Computed values

monoclinic SnGeSi2O8 [Pm], +2% biaxial (010) strain at constant perpendicular cell length; PBE; average nearest-neighbor distance 1.883 Å; d_min(O–first shell) 1.836 Å; distance from O to its farthest first-shell neighbor 2.176 Å